compound; symmetry; case; functional; remark; result
Hf2SnGeO8; #119; -; r2SCAN+D3(BJ)-ATM; -; "relative permittivity ε_r (electronic contribution, averaged over directions) 4.183; long-wavelength refractive index n_∞ averaged over polarisation directions 2.045; birefringence (n_e − n_o) 0.140"
cubic YOH; F-43m; -; SG4; -; "relative permittivity ε_r (electronic contribution, averaged over directions) 4.909; long-wavelength refractive index n_∞ averaged over polarisation directions 2.216; birefringence (n_e − n_o) 0.000"
Fr2PtH2; I4/mmm; -; DFT (r2SCAN); -; "relative permittivity ε_r (electronic contribution, averaged over directions) 4.812; long-wavelength refractive index n_∞ averaged over polarisation directions 2.194"
KTlTeSe4; Cm; +0.8% biaxial strain in the (001) plane; DFT (PBEsol); doubtful; "relative permittivity ε_r (electronic contribution, averaged over directions) 14.70; long-wavelength refractive index n_∞ averaged over polarisation directions 3.834"
Mg2Hf3GeO10; #8; -; DFT (r2SCAN); -; "relative permittivity ε_r (electronic contribution, averaged over directions) 3.587; long-wavelength refractive index n_∞ averaged over polarisation directions 1.894"
Ca2SeF2; #139; -; r2SCAN+D3(BJ); -; "relative permittivity ε_r (electronic contribution, averaged over directions) 3.961; long-wavelength refractive index n_∞ averaged over polarisation directions 1.990; birefringence (n_e − n_o) -0.224"
HgZn4S4Se; #44; -; DFT (PBEsol); doubtful; "relative permittivity ε_r (electronic contribution, averaged over directions) 7.173; direction-averaged lattice contribution to the thermal conductivity at 300 K 3.812 W/m·K; κ_l,avg (300 K, no isotope scattering) 3.936 W/m·K; long-wavelength refractive index n_∞ averaged over polarisation directions 2.678"
B2AsP; #115; periodic 1/1 multilayer; DFT (PBEsol); doubtful; "relative permittivity ε_r (electronic contribution, averaged over directions) 9.675; long-wavelength refractive index n_∞ averaged over polarisation directions 3.110"
Mg3BeTe4; #215; -; DFT (LDA); -; "relative permittivity ε_r (electronic contribution, averaged over directions) 6.147; long-wavelength refractive index n_∞ averaged over polarisation directions 2.479; birefringence (n_e − n_o) 0.000"
Mg2Cd3S5; #8; -; DFT (PBEsol); -; "relative permittivity ε_r (electronic contribution, averaged over directions) 5.286; long-wavelength refractive index n_∞ averaged over polarisation directions 2.299"
MgGaAlSeSTe2; #1; +1.5% biaxial strain parallel to (010), zero out-of-plane strain; r2SCAN+D4; -; "relative permittivity ε_r (electronic contribution, averaged over directions) 5.937; long-wavelength refractive index n_∞ averaged over polarisation directions 2.437"
CsNaLiF3; #107; -; DFT (r2SCAN); -; "relative permittivity ε_r (electronic contribution, averaged over directions) 2.168; long-wavelength refractive index n_∞ averaged over polarisation directions 1.472; birefringence (n_e − n_o) 0.000"
CsKAgSb; #11; -; DFT (PBEsol); doubtful; "relative permittivity ε_r (electronic contribution, averaged over directions) 7.402; long-wavelength refractive index n_∞ averaged over polarisation directions 2.721"
Rb2Be2BrCl5; #8; -; DFT (PBEsol); -; "relative permittivity ε_r (electronic contribution, averaged over directions) 2.617; long-wavelength refractive index n_∞ averaged over polarisation directions 1.618"
YO2; #12; -; DFT (PBEsol); -; "relative permittivity ε_r (electronic contribution, averaged over directions) 4.238; long-wavelength refractive index n_∞ averaged over polarisation directions 2.059"
K2MgZn2Se4; #12; -; DFT (PBEsol); -; "relative permittivity ε_r (electronic contribution, averaged over directions) 5.427; long-wavelength refractive index n_∞ averaged over polarisation directions 2.329"
ZnMoO4; #14; -; DFT (r2SCAN); doubtful: the cell may not be fully relaxed; relative permittivity ε_r (electronic contribution, averaged over directions) 2.313
In2B3N5; #119; under 2 GPa; DFT (r2SCAN); doubtful: two programs disagree under PBEsol; "relative permittivity ε_r (electronic contribution, averaged over directions) 7.010; long-wavelength refractive index n_∞ averaged over polarisation directions 2.647"
Ba2GaVO6; #225; -; AK13; -; "relative permittivity ε_r (electronic contribution, averaged over directions) 5.792; long-wavelength refractive index n_∞ averaged over polarisation directions 2.407; birefringence (n_e − n_o) 0.000"
CsKTeBr4I2; I-4m2; -; DFT (LDA); -; "relative permittivity ε_r (electronic contribution, averaged over directions) 4.560; long-wavelength refractive index n_∞ averaged over polarisation directions 2.135"
orthorhombic perovskite LaYO3; -; -1.2% (001) biaxial strain; r2SCAN+D3(BJ)-ATM; -; "relative permittivity ε_r (electronic contribution, averaged over directions) 4.261; long-wavelength refractive index n_∞ averaged over polarisation directions 2.064"
ScAuS2; #160; -; DFT (PBEsol); doubtful; "relative permittivity ε_r (electronic contribution, averaged over directions) 12.36; long-wavelength refractive index n_∞ averaged over polarisation directions 3.515"
InGa2Al2P5; #119; -; DFT (PBEsol); doubtful; "relative permittivity ε_r (electronic contribution, averaged over directions) 9.764; long-wavelength refractive index n_∞ averaged over polarisation directions 3.125"
Ca2ThS4; Cmmm; -; DFT (LDA); -; "relative permittivity ε_r (electronic contribution, averaged over directions) 5.063; long-wavelength refractive index n_∞ averaged over polarisation directions 2.250"